Calculated properties

crystal & system & method & remark & result \\
\hline
Au(001)/InP(001) interface with Se on the P site & 0.72×10¹⁴ per cm² & DFT-r2SCAN & the reference site may not be converged; an idealized interface; this method failed its lab check on Si and Ge & segregation energy (from the interior of InP) -0.64 eV \\
Si0.625Ge0.375/Ge0.96875Sn0.03125 on Ge(001) & - & HSE06 + spin-orbit coupling & - & electron barrier from the first layer into the second 0.426 eV; hole barrier from the first layer into the second -0.414 eV; calculated first layer's gap 0.602 eV; calculated second layer's gap 0.614 eV \\
Pm-3m ScRh3(100) on P4/nmm WO3(001) & - & r2SCAN+rVV10 with HSE06 band edges & this method failed a lab check: a barrier's change between two metals on one substrate & electron barrier -0.88 eV; hole barrier 2.54 eV \\
crystalline Nb$_{3}$Hf/ZrO$_{2}$ gate stack & - & DFT-r2SCAN & a learned potential made the glass & work function of the parted electrode 4.278 eV; unrelaxed work of separation 3.611 J/m² \\
film of Hf$_{0.6}$Al$_{0.4}$O$_{1.8}$ on single-layer MoTe$_{2}$ & - & r2SCAN with hybrid band edges & a learned potential made the glass; this method failed its lab check & electron barrier 1.986 eV; hole barrier 3.224 eV \\
Ti$_{2}$AlN deposited on 6H-SiC(0001) & - & r2SCAN with HSE06 band edges & this method failed its lab check & electron barrier 0.40 eV; hole barrier 2.51 eV \\
cubic VH$_{2}$(110) on a hexagonal AcBr$_{3}$(10-11) substrate & - & r2SCAN+rVV10 & - & shortest distance across 2.50 Å; interface dipole -0.66 eV \\
pyrochlore Bi$_{2}$Ir$_{2}$O$_{7}$(100) on a cubic FeNi$_{3}$(100) substrate & - & r2SCAN+rVV10 & - & work of separation 2.41 J/m²; shortest distance across 1.84 Å; contact potential 0.20 eV \\
In$_{x}$Al$_{1-x}$As (x = 0.875)/AlSb heterojunction, strained to GaSb (001) & - & HSE06 + spin-orbit coupling & - & electron barrier from the first layer into the second 1.237 eV; hole barrier from the first layer into the second -0.230 eV; calculated first layer's gap 0.448 eV; calculated second layer's gap 1.456 eV \\
TaC deposited on GaSb(110) & - & DFT-r2SCAN & - & interface energy 1.44 J/m² \\
Tl$_{3}$W/HfSiO$_{4}$ gate stack & - & r2SCAN with HSE06 band edges & a learned potential made the glass; doubtful & hole barrier 4.778 eV \\
L12 ScRh$_{3}$(110)/orthorhombic Sb$_{2}$S$_{3}$(100) Schottky contact & - & r2SCAN+rVV10 with HSE06 band edges & this method failed a lab check: a barrier's change between two metals on one substrate & electron barrier 0.79 eV; hole barrier 1.00 eV \\
wurtzite-derived Mg$_{2}$PN$_{3}$(100) on an orthorhombic LaGaO$_{3}$(110) substrate & - & r2SCAN+rVV10 & - & work of separation 1.72 J/m²; shortest distance across 1.95 Å; interface dipole 0.13 eV \\
film of In$_{2}$O$_{3}$ on Si & - & dielectric-dependent PBE0 & a learned potential made the glass; this method failed its lab check & calculated insulator gap 2.353 eV \\
tetragonal WO$_{3}$(001) covered by orthorhombic AlGaN$_{2}$(100) [wurtzite (11-20)] & - & r2SCAN+rVV10 with HSE06 band edges & - & valence offset (film less substrate) 1.53 eV; conduction offset (film less substrate) 4.26 eV \\
ferroelectric orthorhombic HfO$_{2}$(110) on a cubic Fe(110) substrate & - & r2SCAN+rVV10 & an idealized interface; this method failed its lab check & inverse interface capacitance with relaxed ions -0.1 m²/F; added equivalent oxide thickness with relaxed ions 0.0 Å \\
Sm deposited on AlGaN$_{2}$(0001) & - & DFT-r2SCAN & - & interface energy -0.87 J/m² \\
rutile-type RuO$_{2}$(110) on a tetragonal SnO(001) substrate & - & r2SCAN+rVV10 & - & shortest distance across 2.00 Å; interface dipole 1.78 eV \\
Pt in place of Ni at the interface of NiGe(212) on Ge(001) & 1.55×10¹⁴ per cm² & DFT-r2SCAN & the Fermi level reaches a band edge; an idealized interface; this method failed its lab check & electron barrier 0.34 eV; hole barrier 0.02 eV \\
Mn5Si3-type Y$_{5}$Si$_{3}$(10-10) on a t-HfO$_{2}$(100) substrate & - & r2SCAN+rVV10 & - & shortest distance across 2.22 Å; interface dipole 1.01 eV \\
pyrochlore Bi$_{2}$Ir$_{2}$O$_{7}$(111) on a trigonal La$_{2}$O$_{2}$Se(0001) substrate & - & r2SCAN+rVV10 & - & shortest distance across 2.17 Å; interface dipole 1.71 eV \\
InAs$_{1-x}$Sb$_{x}$ (x = 0.625)/In$_{x}$Ga$_{1-x}$Sb (x = 0.4375) heterojunction, strained to In$_{0.4375}$Ga$_{0.5625}$Sb (001) & - & HSE06 + spin-orbit coupling & a layer has next to no gap & electron barrier from the first layer into the second 0.342 eV; hole barrier from the first layer into the second -0.083 eV; calculated first layer's gap -0.023 eV; calculated second layer's gap 0.236 eV \\
film of Hf$_{0.9}$Y$_{0.1}$O$_{1.95}$ on Ge & - & DFT-r2SCAN & a learned potential made the glass; this method failed its lab check & insulator density 8.477 g/cm³; insulator's optical permittivity 4.051 \\
tetragonal PdHg(101) on a tetragonal AgYTe$_{2}$(100) substrate & - & r2SCAN+rVV10 & this method failed a lab check: work of separation & work of separation 0.94 J/m² \\